First-principles data

orthorhombic Tl2PdSe2 in Pbam (r2SCAN structure, axes c < a < b) was studied in r2SCAN meta-GGA (remark: without dispersion, so weakly bound layers or chains may lie too far apart; its Fermi surface is small, so slight doping could change this greatly; it has a gap, or nearly one, in some functional, so may be no metal), where its mean Fermi velocity equals 2.36 ×10⁵ m/s. Within LAK, orthorhombic Li4Ba3Sb4 in Immm (r2SCAN structure, axes a < b < c) (remark: without dispersion, so weakly bound layers or chains may lie too far apart; its Fermi surface is small, so slight doping could change this greatly; it has a gap, or nearly one, in some functional, so may be no metal) is found to have a mean Fermi velocity of 2.43 ×10⁵ m/s. Within GGA-PBEsol, orthorhombic Ca2In in Pnma (r2SCAN structure, axes b < a < c) is found to have a mean Fermi velocity of 2.81 ×10⁵ m/s. Within GGA-PBEsol, hexagonal Hf5NiSn3 in P6_3/mcm (r2SCAN structure) is found to have a mean Fermi velocity of 3.11 ×10⁵ m/s. Within HSE06 hybrid DFT, orthorhombic Sc3RhC4 in Immm (r2SCAN structure, axes a < b < c) (remark: the lattice has imaginary phonons at 295 K in one or more functionals) is found to have a mean Fermi velocity of 5.59 ×10⁵ m/s. Within r2SCAN meta-GGA, CsCl-type LaIn in Pm-3m (r2SCAN structure) (remark: the lattice has imaginary phonons at 295 K in one or more functionals) is found to have a mean Fermi velocity of 6.66 ×10⁵ m/s. cubic PtSbS in P2_13 (r2SCAN structure) was studied in LAK, where its mean Fermi velocity equals 4.05 ×10⁵ m/s. Within LAK, Ba2Bi in I4/mmm (r2SCAN structure) (remark: without dispersion, so weakly bound layers or chains may lie too far apart) is found to have a mean Fermi velocity of 3.88 ×10⁵ m/s. Within LAK, C15 LaRh2 in Fd-3m (r2SCAN structure) is found to have a mean Fermi velocity of 4.97 ×10⁵ m/s. Within HSE06 hybrid DFT, cubic Li2RhIn in F-43m (r2SCAN structure) is found to have a mean Fermi velocity of 9.68 ×10⁵ m/s. Within r2SCAN with spin–orbit coupling, hexagonal Ti2GaN in P6_3/mmc (r2SCAN structure) is found to have a mean Fermi velocity of 4.41 ×10⁵ m/s. Within r2SCAN meta-GGA, B33 HfNi (r2SCAN structure, axes a < c < b) is found to have a mean Fermi velocity of 4.38 ×10⁵ m/s. Within HSE06 hybrid DFT, Os2Al3 in I4/mmm (r2SCAN structure) is found to have a mean Fermi velocity of 7.63 ×10⁵ m/s. rhombohedral Bi2Ge3Te6 in R3m (r2SCAN structure) was studied in HSE06 hybrid DFT (remark: without dispersion, so weakly bound layers or chains may lie too far apart; its Fermi surface is small, so slight doping could change this greatly; it has a gap, or nearly one, in some functional, so may be no metal; this method found a gap on its coarse mesh, which may be false), where its mean Fermi velocity equals 2.59 ×10⁵ m/s. Within GGA-PBEsol, Ba5Pb3 in I4/mcm (r2SCAN structure) (remark: the structure isn't fully relaxed) is found to have a mean Fermi velocity of 3.16 ×10⁵ m/s. Within r2SCAN with spin–orbit coupling, Ti2InC MAX phase (r2SCAN structure) is found to have a mean Fermi velocity of 5.29 ×10⁵ m/s. orthorhombic YVB4 in Pbam (r2SCAN structure, axes c < a < b) was studied in GGA-PBEsol, where its mean Fermi velocity equals 2.82 ×10⁵ m/s. LaIrSi in P213 (r2SCAN structure) was studied in r2SCAN with spin–orbit coupling, where its mean Fermi velocity equals 3.91 ×10⁵ m/s. Within HSE06 hybrid DFT, orthorhombic YSn2 in Cmcm (r2SCAN structure, axes c < a < b) is found to have a mean Fermi velocity of 9.44 ×10⁵ m/s. B2 HfRu (r2SCAN structure) was studied in r2SCAN meta-GGA, where its mean Fermi velocity equals 8.28 ×10⁵ m/s. ScCu4Sn in F-43m (r2SCAN structure) was studied in HSE06 hybrid DFT (remark: the lattice has imaginary phonons at 295 K in one or more functionals), where its mean Fermi velocity equals 4.89 ×10⁵ m/s. Within r2SCAN meta-GGA, L21 AgAuZn2 (r2SCAN structure) is found to have a mean Fermi velocity of 15.0 ×10⁵ m/s. orthorhombic Pd3Be in Cmcm (r2SCAN structure, axes a < c < b) was studied in r2SCAN meta-GGA, where its mean Fermi velocity equals 7.03 ×10⁵ m/s. tetragonal Ba2Nb5O9 in P4/mmm (r2SCAN structure) was studied in GGA-PBEsol, where its mean Fermi velocity equals 5.71 ×10⁵ m/s.